Computed values

ωB97M-V//r2SCAN+rVV10 gives the reaction Ga* + 3 F* + 3 CH3SH(g) → Ga vacancy + Ga(SCH3)3(g) + 3 HF(g) at a top Ga atom (originally bonded to 5 F) on GaF3(01-12) (5-fold-coordinated site) (periodic surface cell, 2.01 nm² in area) (remark: r2SCAN+rVV10 missed its lab check on which materials etch) a net reaction energy per atom removed of 4.11 eV.